DFT results

Task: estimate the PBE0-D3(BJ)//ωB97X-D3(BJ) result for the gas-phase dissociative ionization e⁻ + WF3Cl2 → WF3Cl⁺ + Cl + 2 e⁻ (remark: not checked against measurements).
Answer: thermochemical reaction threshold ΔE(0 K) 11.90 eV